Calculated properties

formula & symmetry & case & functional & electron affinity (EA) [eV] \\
\hline
BaTeO$_4$(001) slab & P2$_1$/c & 20.3 Å thick & PBEsol+D3(BJ) & 2.8 \\